Relaxed structures from a DFT study of a Si vacancy near the interface of SiO2 on Si0.75Ge0.25(110) strained to Si

They can include metastable forms and reference structures, such as a clean host or a free molecule. Learned potentials proposed many of the starting structures, and made any amorphous part.

A periodic cell (Ge24H6O73Si127), relaxed in r2SCAN:
230
Lattice="10.8886 0 0 0 11.5491 0 -0.1192 0.8476 31.2664" pbc="T T T"
Si 1.491 0.297 0.638
Si 7.928 2.127 0.641
Si 1.506 4.073 0.554
Si 7.958 6.055 0.644
Si 2.857 6.012 0.683
Si 1.457 7.875 0.657
Si 2.72 9.854 0.726
Si 6.615 0.185 0.839
Si 2.893 2.176 0.786
Si 6.682 4.103 0.843
Si 6.7 8.009 0.85
Si 8.066 9.909 0.809
Si -0.002 0.253 2.524
Si 9.487 2.15 2.468
Si 0.01 4.071 2.46
Si 9.488 5.978 2.475
Ge 0.007 7.907 2.578
Si 9.525 9.879 2.635
Si 4.029 6.005 2.711
Si 3.981 9.861 2.717
Si 5.344 0.201 2.784
Si 4.045 2.137 2.797
Ge 5.402 4.078 2.818
Ge 5.391 7.954 2.805
Si 8.153 2.127 4.478
Si 1.281 4.094 4.493
Si 8.194 5.982 4.506
Si 1.236 0.206 4.565
Si 6.773 0.227 4.629
Si 2.664 5.984 4.597
Si 1.296 7.885 4.62
Ge 8.176 9.844 4.624
Ge 2.613 2.136 4.658
Si 6.85 4.064 4.671
Si 6.818 7.885 4.684
Ge 2.645 9.841 4.667
Ge 9.46 2.085 6.491
Ge 10.857 4.066 6.493
Si 4.078 5.962 6.495
Si 9.499 6.013 6.471
Si 10.849 11.713 6.536
Si 5.457 0.181 6.585
Ge 4.06 2.123 6.618
Si 5.469 4.057 6.574
Si 5.431 7.892 6.586
Si 10.858 7.911 6.562
Si 4.081 9.821 6.603
Si 9.502 9.816 6.607
Ge 2.683 5.952 8.431
Ge 8.136 5.973 8.432
Si 8.152 2.086 8.5
Si 1.316 4.008 8.477
Si 6.794 4.004 8.506
Si 1.327 7.918 8.495
Si 6.759 7.91 8.535
Si 8.143 9.808 8.539
Ge 1.318 11.695 8.522
Si 6.79 11.727 8.522
Si 2.676 2.114 8.562
Si 2.745 9.783 8.556
Si 9.543 2.059 10.425
Si -0.003 3.994 10.423
Si 4.045 5.981 10.357
Ge 9.56 5.982 10.407
Si 4.008 2.112 10.484
Ge 5.416 4.033 10.452
Si 0.031 7.946 10.473
Si 5.407 7.859 10.464
Si 9.429 9.75 10.52
Si 4.052 9.761 10.539
Si -0.018 11.643 10.539
Ge 5.409 11.725 10.485
Si 8.175 2.061 12.325
Ge 2.713 6.003 12.312
Si 2.677 2.109 12.419
Si 1.337 4.049 12.359
Si 6.828 3.953 12.377
Ge 8.125 5.944 12.374
Si 1.361 7.968 12.44
Si 1.443 11.658 12.449
Ge 7.971 9.659 12.521
Si 6.776 11.726 12.451
Si 6.46 7.647 12.555
Si 2.902 9.743 12.615
Ge 4.455 6.245 14.021
Si 4.06 2.155 14.314
Ge 9.566 2.216 14.251
Si 5.458 4.05 14.264
Si 0.025 4.182 14.301
Si 9.495 6.085 14.318
Si -0.012 7.975 14.365
Si 9.452 9.831 14.413
Ge 0.011 11.742 14.357
Si 5.454 11.81 14.391
Si 4.349 9.747 14.695
Si 1.607 4.266 16.061
Si 2.985 6.206 16.073
Ge 7.872 6.293 16.089
Si 6.742 4.196 16.206
Si 6.377 8.336 16.244
Si 2.786 2.237 16.262
Ge 8.232 2.316 16.253
Ge 1.387 8.018 16.336
Si 8.044 9.989 16.293
Si 1.378 11.897 16.32
Si 6.8 11.959 16.296
Si 2.757 9.99 16.439
Si 0.204 4.373 17.918
Si 9.429 6.095 17.914
Si 9.747 2.445 18.097
Si 4.1 6.072 18.149
Si 4.128 2.264 18.216
Si 5.485 4.177 18.196
Si 10.698 8.037 18.199
Si 9.43 10.038 18.173
Si -0.011 11.897 18.231
Si 5.473 11.875 18.246
Si 5.265 8.066 18.394
Si 3.981 10.07 18.466
O 8.631 5.607 19.277
H 3.202 2.295 19.39
O 8.781 2.877 19.364
O 0.915 4.523 19.417
O 3.069 6.006 19.43
O 6.465 4.137 19.531
O 6.487 11.808 19.548
O 8.585 10.167 19.59
O 0.845 11.697 19.625
O 6.139 7.773 19.788
O 3.116 10.391 19.841
Si 8.04 4.224 19.884
Si 1.893 5.418 20.357
Si 0.266 7.976 20.496
Si 7.473 10.929 20.477
Si 1.722 10.742 20.601
O 1.086 6.661 21.003
O 0.994 9.348 20.96
H 9.825 7.949 21.134
Si 6.134 8.273 21.324
O 6.681 9.795 21.318
O 8.314 4.26 21.45
O 8.136 11.956 21.532
O 2.488 4.53 21.563
O 4.646 8.302 21.985
O 1.881 11.515 21.997
O 6.997 7.288 22.301
O 4.934 4.03 22.508
O 3.083 2.144 22.562
Si 3.337 3.739 22.669
Si 8.722 4.686 22.931
Si 7.712 0.902 23.012
O 6.626 2.089 22.96
O 9.196 6.241 23.039
Si 2.068 1.045 23.178
Si 6.067 3.482 23.545
O 9.941 3.785 23.461
Si 8.102 7.348 23.504
Si 4.447 8.411 23.592
O 0.71 1.78 23.658
O 8.415 8.942 23.68
O 9.028 1.34 23.812
O 7.339 4.462 23.769
O 7.006 11.242 23.789
O 3.204 9.353 23.966
Si 10.205 2.364 24.193
O 2.915 4.123 24.2
O 4.112 6.932 24.186
O 5.815 8.995 24.251
Si 7.221 9.79 24.42
O 2.68 11.845 24.483
H 0.373 9.269 24.849
O 0.789 10.133 24.848
O 5.312 3.318 24.98
Si 2.389 10.325 24.978
O 7.814 6.911 25.061
Si 3.864 3.844 25.498
Si 3.599 6.743 25.717
O 10.142 2.599 25.799
O 1.994 7.001 25.823
O 7.584 9.999 25.981
O 10.282 7.189 26.129
O 9.044 4.921 26.341
O 3.983 5.27 26.263
Si 8.798 6.519 26.292
H 6.623 0.756 26.544
O 3.223 2.731 26.467
O 2.88 10.061 26.507
O 4.364 7.871 26.572
Si 0.807 7.066 26.918
Si 9.458 3.485 26.965
Si 6.756 10.933 27.032
O 5.314 10.278 27.244
Si 4.066 9.288 27.295
O 8.133 2.817 27.628
O 8.13 7.071 27.652
O 1.375 1.334 27.792
Si 2.652 2.314 27.911
O 0.893 5.791 27.882
O 1.022 8.338 27.877
O 10.469 3.633 28.223
O 7.489 10.915 28.473
O 9.877 12.052 28.574
O 2.184 3.657 28.695
O 9.696 9.45 28.712
O 3.761 1.52 28.79
Si 0.805 4.493 28.819
O 3.835 8.872 28.849
O 7.406 4.962 28.94
Si 7.465 3.362 29.002
Si 7.425 6.561 29.005
Si 0.555 12.144 28.969
O 5.939 2.861 29.095
O 5.909 7.135 29.087
Si 0.371 9.202 29.058
O 1.128 10.634 29.133
Si 8.947 10.832 29.111
Si 4.798 2.067 29.903
Si 4.748 7.974 29.851
O 8.318 2.898 30.315
O 8.311 6.993 30.306
O 0.682 1.34 30.404
O 0.567 4.878 30.372
O 0.491 8.514 30.514
O 3.766 6.958 30.648
O 8.879 10.896 30.722
O 5.506 0.894 30.767
O 3.978 3.028 30.912
O 5.496 8.978 30.874
H 3.557 10.72 30.861
H 5.582 4.996 30.997

A periodic cell (Ge24H6O73Si127, charge +1, net moment 1 μB), relaxed in r2SCAN:
230
Lattice="10.8886 0 0 0 11.5491 0 -0.1192 0.8476 31.2664" pbc="T T T"
Si 1.495 4.083 0.548
Si 1.479 0.312 0.62
Si 7.915 2.142 0.63
Si 7.945 6.064 0.641
Si 1.444 7.888 0.644
Si 2.844 6.024 0.675
Si 2.707 9.868 0.703
Si 6.608 0.199 0.838
Si 2.885 2.189 0.774
Si 6.665 4.117 0.834
Si 6.694 8.023 0.846
Si 8.058 9.923 0.802
Si 10.873 0.278 2.507
Si 9.474 2.177 2.454
Si -0.002 4.095 2.453
Si 9.475 6.002 2.47
Ge -0.007 7.93 2.566
Si 9.515 9.904 2.627
Si 4.013 6.029 2.705
Si 3.967 9.884 2.693
Si 5.329 0.223 2.776
Si 4.03 2.16 2.789
Ge 5.384 4.1 2.807
Ge 5.376 7.976 2.799
Si 1.217 0.239 4.544
Si 8.136 2.161 4.459
Si 1.264 4.129 4.483
Si 8.176 6.013 4.496
Si 6.758 0.261 4.615
Ge 2.592 2.166 4.645
Si 2.648 6.016 4.589
Si 1.278 7.916 4.604
Ge 2.626 9.872 4.637
Ge 8.159 9.874 4.611
Si 6.832 4.097 4.658
Si 6.802 7.918 4.678
Si 10.826 0.203 6.511
Ge 9.441 2.129 6.471
Ge 10.841 4.106 6.484
Si 4.059 6.004 6.487
Si 9.478 6.053 6.46
Si 10.839 7.946 6.545
Si 5.437 0.222 6.565
Ge 4.039 2.165 6.601
Si 5.445 4.098 6.556
Si 5.41 7.932 6.579
Si 4.06 9.864 6.567
Si 9.485 9.853 6.591
Ge 2.672 5.999 8.43
Ge 8.108 6.014 8.42
Si 8.126 2.142 8.473
Si 2.658 2.163 8.547
Si 1.297 4.062 8.469
Si 6.765 4.053 8.486
Si 1.307 7.96 8.473
Si 6.735 7.96 8.532
Si 2.716 9.831 8.505
Si 8.122 9.851 8.52
Ge 1.293 11.752 8.492
Si 6.776 11.776 8.495
Si 9.502 2.138 10.402
Si -0.014 4.051 10.424
Ge 5.406 4.077 10.445
Si 4.036 6.028 10.358
Ge 9.523 6.031 10.396
Si -0.004 7.982 10.441
Si 3.998 2.159 10.461
Si 5.388 7.91 10.476
Si 4.025 9.821 10.469
Si 9.411 9.804 10.492
Si 10.816 11.72 10.486
Ge 5.397 11.771 10.454
Si 8.164 2.11 12.324
Ge 2.727 6.066 12.327
Si 2.679 2.161 12.399
Si 6.807 4.01 12.379
Si 1.344 4.106 12.357
Ge 8.113 5.989 12.39
Si 1.309 7.993 12.402
Si 1.35 11.774 12.387
Si 6.766 11.774 12.412
Ge 7.984 9.717 12.504
Si 2.744 9.843 12.45
Si 6.469 7.739 12.563
Ge 4.444 6.337 14.084
Si 4.057 2.211 14.3
Ge 9.548 2.225 14.258
Si 5.469 4.107 14.285
Si 0.043 4.169 14.303
Si 9.523 6.07 14.308
Si 5.445 11.834 14.342
Si -0.011 7.973 14.356
Si 9.46 9.834 14.396
Si 4.031 9.977 14.433
Ge 0.005 11.753 14.354
Si 1.61 4.24 16.075
Si 2.972 6.188 16.105
Si 6.752 4.128 16.237
Ge 8.03 6.127 16.167
Si 2.805 2.217 16.263
Ge 8.22 2.232 16.264
Ge 1.369 7.994 16.335
Si 8.077 9.939 16.285
Si 1.381 11.889 16.312
Si 6.772 11.871 16.275
Si 2.748 9.949 16.404
Si 6.67 8.098 16.473
Si 0.261 4.3 17.975
Si 9.532 6.019 18.001
Si 9.748 2.398 18.114
Si 4.14 2.221 18.225
Si 5.493 4.138 18.225
Si 4.102 6.032 18.166
Si 10.722 8.015 18.225
Si 9.447 10.008 18.181
Si 5.478 11.83 18.24
Si 0.011 11.857 18.249
Si 5.32 7.983 18.435
Si 4.024 10.007 18.426
O 8.675 5.569 19.336
H 3.205 2.229 19.391
O 8.787 2.842 19.376
O 3.07 6.002 19.443
O 6.485 4.117 19.546
O 1.003 4.404 19.456
O 6.495 11.763 19.531
O 8.589 10.137 19.584
O 0.881 11.642 19.625
O 3.134 10.313 19.785
Si 8.056 4.186 19.923
O 6.11 7.685 19.861
Si 1.924 5.373 20.386
Si 0.295 7.952 20.523
Si 7.475 10.893 20.481
Si 1.774 10.695 20.601
O 1.066 6.598 20.998
O 1.054 9.304 20.991
H 9.848 7.951 21.146
O 6.684 9.754 21.311
Si 6.122 8.238 21.376
O 8.321 4.202 21.486
O 8.129 11.931 21.525
O 2.548 4.532 21.6
O 4.634 8.297 22.023
O 1.963 11.497 21.973
O 6.983 7.255 22.347
O 4.977 4.018 22.546
O 3.118 2.135 22.572
Si 3.381 3.725 22.705
Si 7.729 0.877 23.016
O 6.637 2.058 22.986
Si 8.75 4.654 22.96
O 9.201 6.217 23.045
Si 2.106 1.025 23.173
O 9.989 3.769 23.468
Si 8.106 7.317 23.532
O 0.735 1.745 23.642
Si 6.1 3.454 23.587
Si 4.443 8.396 23.633
O 8.42 8.91 23.703
O 9.058 1.321 23.786
O 7.382 4.418 23.815
O 7.036 11.212 23.792
O 3.191 9.324 24.003
Si 10.236 2.337 24.19
O 2.947 4.105 24.229
O 4.123 6.911 24.215
O 5.815 8.988 24.275
Si 7.23 9.767 24.442
O 2.707 11.826 24.481
H 0.339 9.306 24.916
O 0.782 10.155 24.852
O 5.339 3.3 25.019
Si 2.383 10.319 24.997
O 7.813 6.878 25.08
Si 3.891 3.83 25.532
Si 3.606 6.726 25.745
O 10.148 2.569 25.797
O 2 6.975 25.844
O 7.586 9.985 26.003
O 10.285 7.18 26.127
O 9.068 4.903 26.346
O 4.003 5.258 26.297
Si 8.809 6.498 26.304
H 6.625 0.75 26.534
O 3.24 2.716 26.49
O 2.861 10.059 26.529
O 4.359 7.87 26.59
Si 0.804 7.053 26.927
Si 9.465 3.46 26.962
Si 6.748 10.931 27.036
O 5.302 10.283 27.242
Si 4.056 9.291 27.305
O 8.129 2.81 27.621
O 8.143 7.058 27.661
O 1.369 1.327 27.786
Si 2.646 2.304 27.923
O 0.873 5.782 27.896
O 1.01 8.332 27.881
O 10.47 3.603 28.225
O 7.47 10.921 28.484
O 9.863 12.053 28.563
O 2.177 3.648 28.707
O 9.678 9.451 28.709
O 3.741 1.505 28.814
Si 0.793 4.479 28.823
O 7.383 4.958 28.939
O 3.827 8.88 28.861
Si 7.454 3.358 28.99
Si 7.42 6.557 29.007
Si 0.54 12.144 28.959
O 5.93 2.849 29.084
O 5.91 7.147 29.091
Si 0.353 9.201 29.053
O 1.11 10.634 29.136
Si 8.933 10.835 29.107
Si 4.791 2.066 29.905
Si 4.745 7.981 29.853
O 8.306 2.904 30.31
O 8.306 6.987 30.31
O 0.665 1.349 30.393
O 0.548 4.87 30.375
O 0.47 8.516 30.514
O 3.766 6.963 30.653
O 8.875 10.906 30.72
O 5.497 0.897 30.774
H 3.544 10.735 30.84
O 3.982 3.04 30.916
O 5.485 8.99 30.879
H 5.566 5.014 30.989

A periodic cell (Ge24H6O73Si127, charge +1, net moment 1 μB), relaxed in r2SCAN:
230
Lattice="10.8886 0 0 0 11.5491 0 -0.1192 0.8476 31.2664" pbc="T T T"
Si 1.497 4.073 0.546
Si 1.483 0.299 0.628
Si 7.921 2.126 0.635
Si 7.95 6.056 0.639
Si 1.449 7.875 0.648
Si 2.852 6.01 0.678
Si 2.713 9.853 0.719
Si 6.603 0.188 0.837
Si 2.888 2.176 0.78
Si 6.673 4.106 0.837
Si 6.689 8.014 0.844
Si 8.058 9.912 0.802
Si -0.007 0.252 2.519
Si 9.479 2.154 2.463
Si 0.005 4.071 2.455
Si 9.48 5.983 2.473
Ge 0.002 7.907 2.574
Si 9.517 9.883 2.631
Si 4.021 6.009 2.708
Si 3.969 9.866 2.713
Si 5.335 0.2 2.785
Si 4.035 2.143 2.795
Ge 5.4 4.077 2.815
Ge 5.385 7.953 2.805
Si 8.148 2.126 4.471
Si 1.272 4.101 4.486
Si 8.19 5.982 4.503
Si 1.227 0.212 4.558
Si 6.764 0.231 4.626
Si 2.661 5.984 4.595
Si 1.286 7.889 4.615
Ge 8.173 9.843 4.622
Ge 2.609 2.134 4.659
Si 6.842 4.069 4.671
Si 6.809 7.891 4.684
Ge 2.642 9.838 4.669
Ge 9.453 2.09 6.486
Ge 10.855 4.062 6.491
Si 4.071 5.967 6.495
Si 9.493 6.019 6.469
Si 10.848 11.709 6.536
Si 5.455 0.181 6.586
Ge 4.054 2.129 6.618
Si 5.465 4.058 6.574
Si 5.427 7.891 6.59
Si 10.857 7.909 6.563
Si 4.073 9.828 6.605
Si 9.495 9.82 6.606
Ge 2.682 5.952 8.435
Ge 8.138 5.969 8.435
Si 8.152 2.085 8.501
Si 1.31 4.014 8.478
Si 6.789 4.009 8.504
Si 1.321 7.924 8.498
Si 6.756 7.915 8.537
Si 8.144 9.806 8.543
Ge 1.31 11.702 8.524
Si 6.786 11.733 8.522
Si 2.676 2.112 8.565
Si 2.743 9.782 8.562
Si 9.539 2.064 10.426
Si -0.002 3.992 10.427
Si 4.045 5.983 10.36
Ge 9.557 5.985 10.411
Si 4.005 2.115 10.488
Ge 5.419 4.028 10.457
Si 0.031 7.943 10.479
Si 5.411 7.855 10.472
Si 4.048 9.764 10.543
Si 9.424 9.754 10.526
Si -0.022 11.642 10.545
Ge 5.41 11.721 10.489
Si 8.176 2.056 12.333
Ge 2.718 6.001 12.318
Si 2.677 2.105 12.425
Si 6.828 3.954 12.384
Si 1.337 4.052 12.365
Ge 8.131 5.94 12.383
Si 1.36 7.97 12.446
Ge 7.972 9.654 12.528
Si 1.438 11.659 12.451
Si 6.771 11.728 12.456
Si 6.463 7.646 12.561
Si 2.9 9.742 12.62
Ge 4.456 6.235 14.038
Si 4.057 2.15 14.32
Ge 9.564 2.213 14.259
Si 5.463 4.038 14.275
Si 0.026 4.175 14.308
Si 9.496 6.08 14.325
Si -0.01 7.967 14.373
Si 9.451 9.829 14.418
Ge 0.012 11.738 14.366
Si 5.452 11.802 14.397
Si 4.341 9.744 14.698
Si 1.606 4.256 16.067
Si 2.98 6.196 16.084
Ge 7.874 6.284 16.099
Si 6.743 4.187 16.219
Si 2.786 2.227 16.272
Ge 8.233 2.305 16.263
Ge 1.382 8.013 16.347
Si 6.378 8.323 16.256
Si 8.041 9.981 16.296
Si 1.377 11.888 16.328
Si 6.796 11.952 16.3
Si 2.756 9.981 16.447
Si 0.203 4.362 17.928
Si 9.432 6.088 17.925
Si 9.746 2.434 18.108
Si 4.126 2.255 18.227
Si 5.483 4.168 18.209
Si 4.095 6.064 18.159
Si 10.698 8.029 18.213
Si 9.426 10.025 18.181
Si -0.015 11.885 18.24
Si 5.474 11.868 18.254
Si 5.26 8.057 18.405
Si 3.981 10.065 18.475
O 8.627 5.598 19.279
H 3.195 2.278 19.396
O 8.775 2.871 19.366
O 0.916 4.513 19.421
O 3.06 6.003 19.433
O 6.463 4.131 19.539
O 6.494 11.802 19.545
O 8.583 10.156 19.594
O 0.841 11.678 19.629
O 6.139 7.765 19.789
O 3.115 10.386 19.845
Si 8.038 4.217 19.895
Si 1.891 5.408 20.367
Si 0.265 7.968 20.514
Si 7.473 10.923 20.484
Si 1.722 10.733 20.613
O 1.079 6.647 21.011
O 1.003 9.335 20.972
H 9.822 7.947 21.143
Si 6.132 8.265 21.329
O 6.673 9.79 21.316
O 8.32 4.254 21.456
O 8.136 11.951 21.534
O 2.495 4.519 21.564
O 4.643 8.291 21.983
O 1.881 11.514 22
O 7 7.282 22.298
O 4.939 4.027 22.511
O 3.089 2.138 22.565
Si 3.343 3.732 22.675
Si 8.727 4.682 22.94
Si 7.714 0.898 23.016
O 6.628 2.084 22.964
O 9.197 6.238 23.043
Si 2.072 1.042 23.185
O 9.948 3.783 23.467
Si 8.1 7.344 23.507
Si 6.071 3.478 23.551
Si 4.443 8.404 23.592
O 0.716 1.779 23.665
O 8.413 8.937 23.683
O 9.034 1.335 23.809
O 7.343 4.457 23.774
O 7.01 11.237 23.79
O 3.198 9.345 23.964
Si 10.209 2.36 24.196
O 2.918 4.12 24.202
O 4.111 6.926 24.188
O 5.812 8.991 24.246
Si 7.218 9.785 24.423
O 2.684 11.838 24.486
H 0.37 9.265 24.81
O 0.785 10.129 24.844
O 5.314 3.316 24.986
Si 2.385 10.319 24.975
O 7.807 6.906 25.062
Si 3.866 3.842 25.501
Si 3.597 6.739 25.718
O 10.139 2.593 25.803
O 1.992 6.999 25.823
O 7.573 9.992 25.986
O 10.277 7.184 26.125
O 9.039 4.917 26.341
O 3.981 5.267 26.269
Si 8.794 6.515 26.289
H 6.614 0.754 26.541
O 3.223 2.728 26.469
O 2.871 10.056 26.507
O 4.362 7.869 26.574
Si 0.802 7.065 26.913
Si 9.454 3.482 26.963
Si 6.746 10.932 27.031
Si 4.058 9.286 27.292
O 5.304 10.279 27.252
O 8.127 2.816 27.628
O 8.129 7.068 27.652
O 1.371 1.331 27.79
Si 2.646 2.313 27.909
O 0.888 5.792 27.883
O 1.012 8.337 27.875
O 10.462 3.63 28.224
O 7.478 10.918 28.475
O 9.869 12.053 28.57
O 2.176 3.652 28.699
O 9.684 9.449 28.719
O 3.751 1.518 28.795
Si 0.798 4.492 28.813
O 3.823 8.869 28.849
Si 7.461 3.362 28.999
O 7.402 4.962 28.955
Si 7.421 6.562 29.002
Si 0.547 12.142 28.962
O 5.936 2.86 29.099
O 5.905 7.135 29.089
Si 0.361 9.201 29.053
O 1.119 10.633 29.14
Si 8.937 10.834 29.106
Si 4.741 7.973 29.844
Si 4.792 2.067 29.9
O 8.312 2.897 30.316
O 8.303 7.001 30.307
O 0.673 1.34 30.401
O 0.559 4.877 30.37
O 0.484 8.509 30.512
O 3.763 6.956 30.649
O 8.87 10.907 30.72
O 5.494 0.893 30.77
O 3.977 3.03 30.917
O 5.484 8.977 30.875
H 3.557 10.725 30.861
H 5.569 4.996 30.997

A periodic cell (Ge24H6O73Si127, charge +2), relaxed in r2SCAN:
230
Lattice="10.8886 0 0 0 11.5491 0 -0.1192 0.8476 31.2664" pbc="T T T"
Si 1.49 4.075 0.537
Si 1.479 0.304 0.616
Si 7.918 2.128 0.628
Si 7.946 6.06 0.633
Si 1.443 7.878 0.637
Si 2.849 6.009 0.672
Si 2.709 9.854 0.71
Si 6.594 0.194 0.834
Si 2.887 2.179 0.773
Si 6.667 4.111 0.829
Si 6.681 8.022 0.836
Si 8.056 9.918 0.794
Si 0.002 4.073 2.449
Si -0.008 0.254 2.511
Si 9.474 2.16 2.456
Si 9.474 5.99 2.469
Ge 0 7.91 2.568
Si 9.512 9.889 2.624
Si 4.015 6.015 2.703
Si 3.96 9.872 2.706
Si 5.33 0.201 2.784
Si 4.03 2.151 2.792
Ge 5.401 4.079 2.81
Ge 5.383 7.955 2.803
Si 1.223 0.219 4.549
Si 8.147 2.127 4.464
Si 1.267 4.109 4.478
Si 8.19 5.984 4.498
Si 6.759 0.238 4.623
Si 2.661 5.985 4.593
Si 1.281 7.896 4.608
Ge 8.173 9.844 4.617
Ge 2.608 2.135 4.659
Si 6.838 4.076 4.669
Si 6.803 7.899 4.683
Ge 2.642 9.837 4.668
Ge 9.45 2.096 6.478
Ge 10.855 4.06 6.487
Si 4.067 5.974 6.493
Si 9.49 6.026 6.464
Si 10.849 11.707 6.533
Si 5.456 0.182 6.585
Ge 4.051 2.135 6.617
Si 5.463 4.061 6.573
Si 5.426 7.893 6.592
Si 10.858 7.908 6.561
Si 4.07 9.836 6.605
Si 9.492 9.825 6.603
Ge 2.684 5.952 8.435
Ge 8.141 5.967 8.435
Si 8.155 2.086 8.498
Si 1.308 4.021 8.476
Si 6.788 4.013 8.5
Si 1.319 7.929 8.497
Si 6.756 7.92 8.536
Si 8.146 9.805 8.544
Ge 1.306 11.708 8.522
Si 6.786 11.739 8.52
Si 2.678 2.111 8.566
Si 2.743 9.783 8.563
Si 9.537 2.069 10.424
Si 0.002 3.991 10.429
Si 4.049 5.984 10.359
Ge 9.558 5.987 10.409
Si 4.005 2.117 10.488
Ge 5.424 4.022 10.46
Si 0.032 7.941 10.479
Si 5.416 7.852 10.476
Si 4.047 9.766 10.541
Si 9.423 9.757 10.527
Si -0.023 11.643 10.545
Ge 5.414 11.717 10.489
Si 8.18 2.05 12.336
Ge 2.726 6 12.321
Si 2.681 2.102 12.428
Si 6.83 3.953 12.387
Si 1.342 4.053 12.368
Ge 8.14 5.933 12.386
Si 1.36 7.969 12.445
Si 1.434 11.662 12.449
Ge 7.977 9.651 12.532
Si 6.769 11.728 12.456
Si 6.473 7.645 12.559
Si 2.896 9.742 12.618
Ge 4.462 6.228 14.051
Si 4.056 2.148 14.324
Ge 9.564 2.211 14.262
Si 5.473 4.028 14.285
Si 0.031 4.167 14.312
Si 9.502 6.075 14.328
Si -0.004 7.959 14.376
Si 9.454 9.827 14.42
Ge 0.016 11.732 14.37
Si 5.452 11.796 14.399
Si 4.327 9.746 14.693
Si 1.608 4.248 16.071
Si 2.978 6.188 16.092
Ge 7.883 6.274 16.106
Si 6.747 4.178 16.23
Si 2.791 2.218 16.28
Ge 8.238 2.293 16.268
Si 6.389 8.307 16.272
Si 8.044 9.975 16.297
Si 1.377 11.884 16.333
Si 6.794 11.945 16.3
Ge 1.381 8.01 16.354
Si 2.756 9.975 16.454
Si 0.208 4.353 17.936
Si 9.441 6.082 17.933
Si 9.747 2.427 18.116
Si 4.129 2.249 18.236
Si 5.485 4.162 18.222
Si 4.092 6.059 18.168
Si 10.703 8.023 18.222
Si 9.426 10.015 18.188
Si -0.014 11.876 18.247
Si 5.481 11.864 18.258
Si 5.257 8.05 18.416
Si 3.985 10.065 18.481
O 8.625 5.593 19.275
H 3.194 2.265 19.401
O 8.771 2.866 19.364
O 0.922 4.502 19.423
O 3.056 6 19.436
O 6.464 4.128 19.549
O 6.509 11.799 19.538
O 8.585 10.146 19.597
O 0.843 11.666 19.63
O 6.138 7.758 19.793
O 3.121 10.39 19.847
Si 8.04 4.213 19.905
Si 1.892 5.399 20.376
Si 0.27 7.963 20.527
Si 7.477 10.919 20.49
Si 1.729 10.729 20.622
O 1.074 6.636 21.016
O 1.019 9.325 20.973
H 9.823 7.952 21.148
Si 6.13 8.262 21.335
O 6.668 9.789 21.311
O 8.339 4.255 21.459
O 8.142 11.947 21.533
O 2.499 4.511 21.566
O 4.639 8.288 21.982
O 1.88 11.515 22.004
O 7.001 7.281 22.299
O 4.945 4.026 22.51
O 3.099 2.133 22.564
Si 3.351 3.727 22.678
Si 8.735 4.686 22.946
Si 7.722 0.9 23.017
O 6.642 2.09 22.958
O 9.201 6.244 23.046
Si 2.078 1.044 23.189
Si 6.078 3.479 23.55
O 9.953 3.787 23.474
Si 8.1 7.346 23.51
Si 4.439 8.404 23.592
O 0.725 1.786 23.667
O 8.41 8.94 23.684
O 9.045 1.333 23.805
O 7.346 4.464 23.772
O 7.011 11.241 23.788
O 3.192 9.344 23.96
Si 10.216 2.361 24.197
O 2.924 4.116 24.203
O 4.111 6.926 24.189
O 5.809 8.995 24.242
Si 7.214 9.789 24.423
O 2.688 11.838 24.489
H 0.365 9.271 24.793
O 0.782 10.134 24.844
O 5.322 3.315 24.985
Si 2.382 10.318 24.974
O 7.803 6.908 25.063
Si 3.874 3.842 25.501
Si 3.599 6.737 25.718
O 10.14 2.59 25.805
O 1.994 6.996 25.824
O 7.564 9.997 25.987
O 10.276 7.181 26.123
O 9.034 4.917 26.34
O 3.986 5.267 26.27
Si 8.793 6.514 26.286
H 6.594 0.758 26.537
O 3.232 2.729 26.471
O 2.868 10.054 26.505
O 4.363 7.868 26.575
Si 0.802 7.065 26.909
Si 9.452 3.481 26.959
Si 6.735 10.937 27.029
Si 4.053 9.285 27.291
O 5.299 10.276 27.268
O 8.124 2.818 27.627
O 8.129 7.068 27.651
O 1.372 1.331 27.784
Si 2.646 2.315 27.905
O 0.887 5.798 27.888
O 1.006 8.341 27.87
O 10.458 3.631 28.224
O 7.472 10.933 28.473
O 9.868 12.059 28.564
O 2.174 3.652 28.7
O 9.676 9.455 28.722
O 3.746 1.52 28.799
Si 0.796 4.493 28.806
O 3.811 8.865 28.849
Si 7.462 3.365 28.996
O 7.406 4.965 28.971
Si 7.419 6.566 28.998
Si 0.355 9.204 29.046
Si 0.546 12.145 28.953
O 5.937 2.864 29.104
O 5.902 7.134 29.09
O 1.113 10.635 29.145
Si 8.932 10.844 29.098
Si 4.735 7.973 29.836
Si 4.79 2.07 29.896
O 8.312 2.897 30.316
O 8.296 7.016 30.307
O 0.67 1.344 30.395
O 0.554 4.874 30.367
O 0.479 8.508 30.507
O 3.761 6.955 30.651
O 8.864 10.923 30.716
O 5.486 0.895 30.772
O 3.98 3.036 30.919
O 5.475 8.977 30.873
H 3.56 10.733 30.858
H 5.558 4.998 30.993
